{"compound": "monoclinic Cd₂MgS₆Zn₃", "space_group": "#6", "method": "DFT-PBEsol", "average distance from Zn to its 4 nearest neighbors [Å]": 2.356, "average distance from Mg to its 4 nearest neighbors [Å]": 2.432}